First-principles data

Q: What does r2SCAN give for Co2Zn2Ge (P-3m1, No. 164)?
A: The ΔE_f is 0.04 eV atom⁻¹.

Q: What does r2SCAN give for CaAcSnN3 (Pmmn, No. 59)?
A: The ΔE_f is -0.81 eV atom⁻¹.

Task: estimate the r2SCAN+U result for Ba4CaCu2Fe4F28 (C2).
Answer: ΔE_f -3.02 eV atom⁻¹

Task: estimate the r2SCAN result for PdPt3Ge2 (Pmc21, No. 26).
Answer: ΔE_f -0.43 eV atom⁻¹